DFT results

- Pt3Sb2 (space group Ibam): r2SCAN V/N 19.3 A^3/atom
- Co2Hf3Zr (space group Pmc21): r2SCAN V/N 18.1 A^3/atom